DFT results

crystal & case & theory & zero-point energy E_ZP [eV] \\
\hline
gaseous V(OMe)3 & name: trimethoxovanadium & ωB97X-D3(BJ) & 3.386 \\